Computed values

hexagonal Cd3Zn (P63/mmc, #194) by r2SCAN+rVV10 => modulus of rigidity 26 GPa, E 67 GPa
NaTlSr3O4 (R-3m) by r2SCAN+rVV10 => modulus of rigidity 36 GPa, E 91 GPa
La4Ni3Ir (Imm2) by DFT (r2SCAN) => modulus of rigidity 14 GPa, E 39 GPa
triclinic Li2Mo3S4 (P-1, #2) by DFT (r2SCAN) => modulus of rigidity 43 GPa, E 107 GPa
NiAs-type scandium monotelluride by r2SCAN+rVV10 => modulus of rigidity 39 GPa, E 98 GPa
monoclinic PbSn3(PO4)4 (P21, #4) by DFT-PBEsol => modulus of rigidity 38 GPa, E 92 GPa
AgAu2V3O12 (C2/c) by r2SCAN+U => modulus of rigidity 17 GPa, E 42 GPa
orthorhombic Cs12Ag5CuSnTa5Te20Se4 (F222, #22) by r2SCAN+rVV10 => modulus of rigidity 6 GPa, E 15 GPa
cubic ZrRuPo (F-43m, #216) by DFT (r2SCAN) => modulus of rigidity 53 GPa, E 142 GPa
trigonal NiCu6Zn8 (P-3m1, #164) by DFT (r2SCAN) => modulus of rigidity 35 GPa, E 97 GPa
orthorhombic HfZrNi2 (Pmma, #51) by DFT (r2SCAN) => modulus of rigidity 40 GPa, E 110 GPa
orthorhombic Hf4Nb4TlSi8Sb4Te4 (Cmmm, #65) by r2SCAN+rVV10 => modulus of rigidity 46 GPa, E 114 GPa
rock-salt lithium bromide (Fm-3m, #225) by r2SCAN+rVV10 => modulus of rigidity 20 GPa, E 49 GPa [expt.: shear modulus 15.06 GPa (rock salt, 295 K, Hill average of single-crystal elastic constants, ultrasonic pulse), Young's modulus 37.67 GPa (NaCl structure, polycrystal, 298 K, Voigt-Reuss-Hill average of single-crystal constants, from single-crystal elastic constants)]
monoclinic thulium orthotantalate (P2/c, #13) by DFT (r2SCAN) => modulus of rigidity 77.7 GPa, E 200 GPa
monoclinic Ba12Ni2Bi5Te (Pm, #6) by r2SCAN+rVV10 => modulus of rigidity 13 GPa, E 33 GPa
Sc4Hf8Ta4C15 (P2/c) by DFT (r2SCAN) => modulus of rigidity 173 GPa, E 412 GPa